DFT results

the gas-phase dissociative electron attachment e⁻ + InMe2(CH2SiMe3) → InMe2 + CH2SiMe3⁻ by PBE0-D3(BJ)//ωB97X-D3(BJ) (remark: not checked against measurements) => 0 K thermochemical threshold energy 1.94 eV
gas-phase dissociative electron attachment e⁻ + Hf(OiPr)3 → Hf(OiPr)2⁻ + OiPr by B2GP-PLYP-D3(BJ)//ωB97X-D3(BJ) (remark: not checked against measurements) => 0 K thermochemical threshold energy 4.89 eV
gas-phase dissociative ionization e⁻ + SiMe(OMe) → Si(OMe)⁺ + CH3 + 2 e⁻ by B2GP-PLYP-D3(BJ)//ωB97X-D3(BJ) (remark: not checked against measurements) => 0 K thermochemical threshold energy 9.21 eV
the gas-phase dissociative ionization e⁻ + SnCl3(OAc) → SnCl2(OAc) + Cl⁺ + 2 e⁻ by B2GP-PLYP-D3(BJ)//ωB97X-D3(BJ) (remark: not checked against measurements) => 0 K thermochemical threshold energy 16.36 eV
dissociation of an isolated InH2I molecule into InH2 and I⁻ upon capture of a free electron by CCSD(T)//ωB97X-D3(BJ) (remark: not checked against measurements) => 0 K thermochemical threshold energy 0.09 eV
gas-phase electron–CrOCl collision process yielding the CrCl⁺ fragment ion, a neutral O atom and 2 free electrons by r2SCAN-D4//ωB97X-D3(BJ) (remark: not checked against measurements) => 0 K thermochemical threshold energy 13.69 eV
gas-phase ion-pair formation e⁻ + FeCp(NH2) → FeCp⁺ + NH2⁻ + e⁻ by PBE0-D3(BJ)//ωB97X-D3(BJ) (remark: not checked against measurements) => 0 K thermochemical threshold energy 9.61 eV
appearance of F⁺ from gaseous NbO2F under electron impact (co-products: NbO2 + 2 e⁻) by r2SCAN-D4//ωB97X-D3(BJ) (remark: not checked against measurements) => 0 K thermochemical threshold energy 23.60 eV
gas-phase dissociative electron attachment e⁻ + Fe(dmbd)(CO)2 → Fe(dmbd)(CO)⁻ + CO, dmbd: 2,3-dimethylbutadiene by PBE0-D3(BJ)//ωB97X-D3(BJ) (remark: not checked against measurements; a ground state's spin is unsure) => 0 K thermochemical threshold energy 0.38 eV
the gas-phase dissociative ionization e⁻ + Fe(C4H6)(CO) → Fe(C4H6) + CO⁺ + 2 e⁻, ligand: butadiene by B2GP-PLYP-D3(BJ)//ωB97X-D3(BJ) (remark: not checked against measurements) => 0 K thermochemical threshold energy 15.98 eV
gas-phase dissociative electron attachment e⁻ + GeMe(OMe)3 → GeMe(OMe)2⁻ + OCH3 by PBE0-D3(BJ)//ωB97X-D3(BJ) (remark: not checked against measurements) => 0 K thermochemical threshold energy 1.83 eV
the gas-phase ion-pair formation e⁻ + Ge(OH)(OiPr) → Ge(OiPr)⁺ + OH⁻ + e⁻ by B2GP-PLYP-D3(BJ)//ωB97X-D3(BJ) (remark: not checked against measurements) => 0 K thermochemical threshold energy 8.97 eV
electron-induced heterolytic cleavage ZrCl3Br → ZrCl3⁺ + Br⁻ in the gas phase by r2SCAN-D4//ωB97X-D3(BJ) (remark: not checked against measurements) => 0 K thermochemical threshold energy 8.74 eV
gas-phase dissociative electron attachment e⁻ + Ga(EtCp)Me2 → Ga(EtCp)Me⁻ (rearranged) + CH3 by r2SCAN-D4//ωB97X-D3(BJ) (remark: not checked against measurements) => 0 K thermochemical threshold energy 1.39 eV
gas-phase ion-pair formation e⁻ + AlCl2(hfac) → AlCl(hfac)⁺ + Cl⁻ + e⁻, hfac: hexafluoroacetylacetonato by PBE0-D3(BJ)//ωB97X-D3(BJ) (remark: not checked against measurements) => 0 K thermochemical threshold energy 8.29 eV
gas-phase DEA reaction NHF + e⁻ → NF⁻ + H by PBE0-D3(BJ)//ωB97X-D3(BJ) (remark: not checked against measurements) => 0 K thermochemical threshold energy 2.99 eV
electron-induced heterolytic cleavage SnF4(AsH3) → SnF3(AsH3)⁺ + F⁻ in the gas phase by PBE0-D3(BJ)//ωB97X-D3(BJ) (remark: not checked against measurements) => 0 K thermochemical threshold energy 8.98 eV
the gas-phase ion-pair formation e⁻ + Ga(O2CH)2 → Ga(O2CH)⁺ + O2CH⁻ + e⁻ by ωB97M-V//ωB97X-D3(BJ) (remark: not checked against measurements) => 0 K thermochemical threshold energy 8.18 eV
gas-phase DEA reaction AuF2 + e⁻ → AuF⁻ + F by B2GP-PLYP-D3(BJ)//ωB97X-D3(BJ) (remark: not checked against measurements; includes a large, rough spin-orbit shift; an electronic state is unsure) => 0 K thermochemical threshold energy 0.72 eV
the gas-phase ion-pair formation e⁻ + Ta(O)H → TaH⁺ + O⁻ + e⁻ by r2SCAN-D4//ωB97X-D3(BJ) (remark: not checked against measurements; a ground state's spin is unsure) => 0 K thermochemical threshold energy 14.01 eV
gas-phase ion-pair formation e⁻ + SeCl(NMe2) → SeCl⁻ + NMe2⁺ + e⁻ by PBE0-D3(BJ)//ωB97X-D3(BJ) (remark: not checked against measurements; a ground state's spin is unsure; the ion is taken intact, though it has a lower isomer) => 0 K thermochemical threshold energy 8.62 eV
CO⁺ + Ir(SiH3) + 2e⁻ fragmentation channel of gas-phase Ir(SiH3)(CO) under electron impact by PBE0-D3(BJ)//ωB97X-D3(BJ) (remark: not checked against measurements; includes a large, rough spin-orbit shift) => 0 K thermochemical threshold energy 16.59 eV
gas-phase dissociative electron attachment e⁻ + TeH(NEtMe) → TeH⁻ + NEtMe by CCSD(T)//ωB97X-D3(BJ) (remark: not checked against measurements) => 0 K thermochemical threshold energy -0.31 eV
gas-phase ion-pair formation e⁻ + Hacac → CH3C(O)CHC(CH2)OH⁺ (rearranged) + H⁻ + e⁻, parent molecule: acetylacetone (enol) by PBE0-D3(BJ)//ωB97X-D3(BJ) (remark: not checked against measurements) => 0 K thermochemical threshold energy 11.60 eV
gas-phase dissociative electron attachment e⁻ + MoEtCl3 → MoCl3 + C2H5⁻ by r2SCAN-D4//ωB97X-D3(BJ) (remark: not checked against measurements) => 0 K thermochemical threshold energy 2.64 eV
gas-phase dissociative ionization e⁻ + AsH2(tBu) → AsH2 + tBu⁺ + 2 e⁻ by CCSD(T)//ωB97X-D3(BJ) (remark: not checked against measurements) => 0 K thermochemical threshold energy 9.24 eV
gas-phase dissociative ionization e⁻ + NiCl2(cod) → NiCl(cod) + Cl⁺ + 2 e⁻, cod: 1,5-cyclooctadiene by B2GP-PLYP-D3(BJ)//ωB97X-D3(BJ) (remark: not checked against measurements; the double hybrid and the other functionals disagree) => 0 K thermochemical threshold energy 14.93 eV
the gas-phase dissociative electron attachment e⁻ + Rh(EtCp)(cod) → Rh(EtCp)⁻ + cod, cod: 1,5-cyclooctadiene by r2SCAN-D4//ωB97X-D3(BJ) (remark: not checked against measurements) => 0 K thermochemical threshold energy 3.18 eV
gas-phase dissociative electron attachment e⁻ + GeMeCl → GeMe⁻ + Cl by PBE0-D3(BJ)//ωB97X-D3(BJ) (remark: not checked against measurements) => 0 K thermochemical threshold energy 3.31 eV
the gas-phase dissociative ionization e⁻ + GeHFCl → GeHF + Cl⁺ + 2 e⁻ by CCSD(T)//ωB97X-D3(BJ) (remark: not checked against measurements) => 0 K thermochemical threshold energy 15.40 eV
the gas-phase dissociative electron attachment e⁻ + POBr → PBr + O⁻ by B2GP-PLYP-D3(BJ)//ωB97X-D3(BJ) (remark: not checked against measurements) => 0 K thermochemical threshold energy 4.98 eV
Al⁺ + Br⁻ ion-pair channel in gas-phase electron–AlBr collisions by r2SCAN-D4//ωB97X-D3(BJ) (remark: not checked against measurements) => 0 K thermochemical threshold energy 7.33 eV